Formula & Case & Theory & Remark & Result \\
\hline
amorphous oxide with a metal composition of In:Ga:Zn = 3:2:1 & O atom (bonded to 4 In; 2.82 Å from the defect) at an O vacancy with two H 2.1 and 4.1 Å away (charge +2; as one H on metal and a hydroxyl; the missing O was bonded to 1 In and 2 Ga; the metals nearest to the vacant site are Ga at 2.4 Å, In at 2.5 Å, Ga at 2.6 Å, In at 3.2 Å and In at 3.3 Å) & LAK on r²SCAN geometries & such values missed their lab check; a learned potential made the glass & ¹⁷O quadrupolar coupling constant C_Q 2.93 MHz \\
amorphous gallium-zinc oxide (1:5 Ga:Zn) & O atom (bonded to 1 Ga and 2 Zn; 3.63 Å from the defect) at an O vacancy holding one H (charge +1; as H on metal; the missing O was bonded to 1 Ga and 3 Zn; nearest metals Ga at 1.7 Å, Zn at 2.0 Å, Zn at 2.3 Å, Zn at 2.4 Å and Zn at 3.4 Å) & LAK on r²SCAN geometries & such values missed their lab check; a learned potential made the glass & ¹⁷O quadrupolar coupling constant C_Q 4.71 MHz \\
amorphous oxide with a metal composition of In:Ga:Zn = 1:2:1 & O atom (bonded to 3 Ga at 1.86 to 1.92 Å), non-defective cell, melt-quench realization 6 & DFT-r2SCAN & such values missed their lab check; a learned potential made the glass & ¹⁷O quadrupolar coupling constant C_Q 6.17 MHz; quadrupole asymmetry parameter η 0.19 \\
amorphous oxide with a metal composition of In:Ga:Zn = 1:3:6 & O atom (bonded to 1 Ga and 2 Zn at 1.83 to 1.93 Å), non-defective cell, melt-quench realization 7 & DFT-r2SCAN & such values missed their lab check; a learned potential made the glass & ¹⁷O quadrupolar coupling constant C_Q 4.00 MHz; quadrupole asymmetry parameter η 0.46 \\
a-InGaZnO4 cooled at a rate of 270 × 10¹² K/s & O atom (bonded to 2 In and 2 Ga; to 2 In, 1 Ga and 1 Zn without the defect; 3.94 Å from the defect) at an O vacancy with one H 3.0 Å away (charge -1; as H on metal; the missing O was bonded to 1 In, 1 Ga and 1 Zn; the metals nearest to the vacant site are Zn at 1.6 Å, In at 2.0 Å, Ga at 2.5 Å, Zn at 3.1 Å and Zn at 3.5 Å) & LAK on r²SCAN geometries & such values missed their lab check; a learned potential made the glass; it may ionize in a larger cell; metals trap two of the electrons, and in HSE06 such forms are almost never as stable as charge +1; includes a lasting rearrangement of the glass & ¹⁷O quadrupolar coupling constant C_Q 1.25 MHz \\
amorphous indium-gallium oxide (1:5 In:Ga) & O atom (bonded to 3 Ga; 2.81 Å from the defect) at an O vacancy (charge 0; the missing O was bonded to 2 In and 2 Ga; nearest metals Ga at 1.0 Å, Ga at 2.2 Å, In at 2.2 Å, In at 2.8 Å and Ga at 3.2 Å) & LAK on r²SCAN geometries & such values missed their lab check; a learned potential made the glass & ¹⁷O quadrupolar coupling constant C_Q 6.36 MHz \\
amorphous gallium-zinc oxide (1:1 Ga:Zn) & O atom (neighbours Ga at 1.92 Å (which has 4 O), Ga at 1.94 Å (4 O), Ga at 2.02 Å (4 O), Zn at 2.05 Å (4 O); 3.96 Å from the defect) at an O vacancy (charge +2; the missing O was bonded to 2 Ga and 1 Zn; nearest metals Ga at 2.0 Å, Ga at 2.1 Å, Zn at 2.5 Å, Ga at 3.3 Å and Ga at 3.4 Å) & LAK on r²SCAN geometries & such values missed their lab check; a learned potential made the glass & ¹⁷O quadrupolar coupling constant C_Q -3.06 MHz; quadrupole asymmetry parameter η 0.17 \\
amorphous oxide with a metal composition of In:Ga:Zn = 1:1:2 & O atom (bonded to 2 In, 1 Ga and 1 Zn; 3.57 Å from the defect) at interstitial H (charge -1; as H on metal; nearest metals Ga at 1.7 Å, Zn at 2.2 Å, In at 2.2 Å, Zn at 2.8 Å and In at 3.1 Å) & LAK on r²SCAN geometries & such values missed their lab check; a learned potential made the glass; usually not the lowest form at this charge & ¹⁷O quadrupolar coupling constant C_Q 3.32 MHz \\
amorphous oxide with a metal composition of In:Ga:Zn = 5:1:6 & O atom (bonded to 2 In and 1 Zn; 2.85 Å from the defect) at interstitial H (charge -1; as H on metal; nearest metals Zn at 1.6 Å, In at 2.0 Å, In at 3.3 Å, In at 3.3 Å and Zn at 3.4 Å) & LAK on r²SCAN geometries & such values missed their lab check; a learned potential made the glass; usually not the lowest form at this charge; the sign means little, as η is near 1 & ¹⁷O quadrupolar coupling constant C_Q -2.65 MHz \\
amorphous indium-zinc oxide (1:5 In:Zn) & O atom (bonded to 2 In and 2 Zn; 3.79 Å from the defect) at an O vacancy holding one H (charge +1; as H on metal; the missing O was bonded to 1 In and 3 Zn; nearest metals Zn at 2.0 Å, Zn at 2.2 Å, In at 2.6 Å, Zn at 2.7 Å and Zn at 3.2 Å) & DFT-r2SCAN & such values missed their lab check; a learned potential made the glass & ¹⁷O quadrupolar coupling constant C_Q -1.79 MHz; quadrupole asymmetry parameter η 0.83 \\
amorphous In2O3 & O atom (of a hydroxyl; neighbours In at 2.22 Å (which has 5 O), In at 2.30 Å (6 O), In at 2.38 Å (6 O); H at 0.980 Å; 0.98 Å from the defect) at interstitial H (charge +1; as a hydroxyl; nearest metals In at 2.4 Å, In at 2.6 Å, In at 2.7 Å, In at 2.9 Å and In at 3.0 Å) & DFT-r2SCAN & such values missed their lab check; a learned potential made the glass & ¹⁷O quadrupolar coupling constant C_Q -4.73 MHz; quadrupole asymmetry parameter η 0.17 \\
amorphous oxide with a metal composition of In:Ga:Zn = 4:1:1 & O atom (bonded to 2 Ga and 1 Zn; to 2 Ga and 2 Zn without the defect; 3.73 Å from the defect) at interstitial H (charge -1; as H on metal; nearest metals In at 1.8 Å, In at 2.1 Å, Zn at 3.0 Å, In at 3.1 Å and In at 3.4 Å) & HSE06 on r²SCAN geometries & such values missed their lab check; a learned potential made the glass; usually not the lowest form at this charge & ¹⁷O quadrupolar coupling constant C_Q -4.60 MHz \\